DFT results

crystal & symmetry & functional & magnetization M [Bohr magnetons per atom] \\
\hline
ZnTi5N6 & C2/m, no. 12 & DFT-r2SCAN & 0.0 \\